[r²SCAN+rVV10] La3TiSe6 (space group Cmc21, orthorhombic): energy above hull (E_hull) = 106 meV atom⁻¹, cohesive energy = 5.39 eV/atom, ρ_calc = 5.28 g/cc
[r²SCAN+rVV10] PbTe (space group P63/mmc, hexagonal): average Bader volume of Pb = 27.7 Å3, average Bader volume of Te = 41.6 Å3
[r2SCAN] AgZnGa (space group C2/m, monoclinic): absorptive part of the interband relative permittivity at 3 eV = 11, absorptive part of the interband relative permittivity at 5 eV = 3.1
[r²SCAN+rVV10] La6Ge3SeS2 (space group C2/m, monoclinic): N(EF) = 0.19 per eV per atom
[r2SCAN] LaY2Ni4Ga2 (space group C2/m, monoclinic): optical reflectivity R at 450 nm = 51 %, optical reflectivity R at 550 nm = 54 %, optical reflectivity R at 633 nm = 56 %, optical reflectivity R at 650 nm = 56 %
[r2SCAN] WRu5 (space group Amm2, orthorhombic): W 5d partial density of states at the Fermi level per eV per W atom = 0.68, Ru 4d partial density of states at the Fermi level per eV per Ru atom = 0.81
[r2SCAN] Au2Ga2Al (space group P63/mmc, hexagonal): absorptive part ε2 of the interband dielectric function averaged from 800 to 2500 nm = 25
[r²SCAN+rVV10] C8H6ClN3O2S4 (space group P-1, triclinic): stiffness coefficient c11 = 14.4 GPa, stiffness coefficient c12 = 13.0 GPa, stiffness coefficient c13 = 7.5 GPa, stiffness coefficient c22 = 22.5 GPa, stiffness coefficient c23 = 11.6 GPa, stiffness coefficient c33 = 23.9 GPa
[r²SCAN+rVV10] Cs2RaI4 (space group C2/m, monoclinic): Vzz at the Cs nucleus = 2.72 ×10²¹ V/m², asymmetry parameter η of the Cs EFG tensor = 0.55, modulus of the cesium nuclear quadrupole coupling e²Qq/h = 0.226 MHz, frequency of the uppermost Cs NQR line = 0.047 MHz, Vzz at the Ra nucleus = 12.7 ×10²¹ V/m², asymmetry parameter η of the Ra EFG tensor = 0.12
[r2SCAN] MnGaGe (space group P4/nmm, tetragonal): largest spin magnetic moment in an atom-centered sphere = 3.42 μB; vs experiment: ordered moment = 1.66 μB (Cu2Sb type, for Mn, M(I) site)
[r²SCAN+rVV10] C7H6CuN4 (space group Cmcm): stiffness coefficient c44 = 6.3 GPa, stiffness coefficient c55 = 25.1 GPa, stiffness coefficient c66 = 3.6 GPa
[r2SCAN] CaCo3Si2 (space group P6/mmm, hexagonal): net magnetization = 0.00 μ_B/atom